Simulation summary

We ran ωB97M-V//ωB97X-D3(BJ) on the gas-phase dissociation Fe(PF3)⁺ → Fe + PF3⁺ (remark: not checked against measurements) and found that its D(0 K) is 4.88 eV.

When an In atom (bonded to 5 O at 2.08 to 2.16 Å) in amorphous In-Ga-Zn oxide (In:Ga:Zn = 10:1:1) (defect-free, quenched sample 3) is calculated with HSE06 on r²SCAN geometries (remark: such values missed their lab check, which had only other elements; a learned potential made the glass), the ¹¹⁵In NMR quadrupolar coupling parameter C_Q is 200 MHz.

When the asymmetric tilt boundary between (-6 6 5) and (1 -1 -3) planes of two fcc Cu grains rotated by 34.3° about [110] is calculated with DFT-r2SCAN (remark: may depend on the cell's size), the area-normalized excess volume is 0.19 angstrom and the shortest Cu–Cu interatomic distance is 2.36 angstrom.

We ran HSE06 on r²SCAN geometries on an O atom (bonded to 3 Ga; 3.88 Å from the defect) at interstitial H (charge -1; as H on metal; nearest metals Ga at 1.7 Å, Ga at 2.0 Å, Ga at 2.5 Å, Zn at 2.9 Å and Ga at 3.1 Å) in a-GaZnO (Ga:Zn = 5:1) (remark: such values missed their lab check; a learned potential made the glass; usually not the lowest form at this charge) and found that its nuclear quadrupole coupling constant C_Q of ¹⁷O is 5.84 MHz.

When the reaction Ta(CH3)3Cl2* + Si* → Ta(CH3)3Cl* + SiCl* on Si-terminated TaSi2(10-12) is calculated with RPBE//rev-vdW-DF2 (remark: a lower path, on which other bonds change too, may exist), the activation barrier from reactants adsorbed at infinite separation is 1.40 eV.

We ran harmonic transition-state theory on RPBE//rev-vdW-DF2 on the bond-breaking step HCOOH* → CHOH* + oxygen adatom on ruthenium (0001) with a preadsorbed CO density of 5.9 nm⁻² (supercell area of 1.02 nm²) (remark: the reactant is unbound in this method, so this means little) and found that its log10 of the forward rate constant in s⁻¹ at 200 °C is 3.6, its log10 of the forward rate constant in s⁻¹ at 300 °C is 5.1 and its log10 of the forward rate constant in s⁻¹ at 400 °C is 6.3.

When Ni_1 on Ir(111) is calculated with DFT-PBEsol (remark: the same calculation in r2SCAN+rVV10 missed its lab check on metal adatoms; functionals disagree on its spin), the atomic adsorption energy with respect to the isolated atom (negative means binding) is -4.622 eV.

We ran HSE06-D3(BJ)//r²SCAN+rVV10 with a ωB97M-V cluster correction on the reaction AsH3(g) → AsH2* + H* (dissociative adsorption) at the two atoms of the upper terrace's last dimer (bare Si and bare Si) on 2×1-reconstructed Si(001) with rebonded SB steps, otherwise H-terminated (4.73 nm² supercell) (remark: not checked against measurements) and found that its precursor-state adsorption energy before reaction (negative = bound) is -0.73 eV and its reaction energy relative to the separated reactants is -2.61 eV.